First-principles data

Calculations on SnIn2Au6Sb (P-6m2) with HSE06 hybrid DFT yield a N(E) within ~0.2 eV of EF of 0.380 states/eV per atom.